Computed values

formula; symmetry; system; method; result
In₂TeSe₂; No. 109; point defect V(Se); r2SCAN+rVV10 with HSE06 band edges; "number of singly occupied orbitals in the +2 charge state 0.00; number of singly occupied orbitals in the 0 charge state 0.00; number of singly occupied orbitals in the -1 charge state 1; number of singly occupied orbitals in the -2 charge state 0.00"
Bi3AuO6; P2/m; (110) surface, ending in O over O and O; r²SCAN; surface energy σ 0.41 J m-2
GaVO4; C2/m; (100) surface, ending in O over V, from the bulk band edges; HSE06; electron affinity (EA) 6.35 eV
SrMgZnGe₂ (101) surface; No. 119; top layer a half-occupied layer of Sr, then Zn; r²SCAN; electron work function 2.33 eV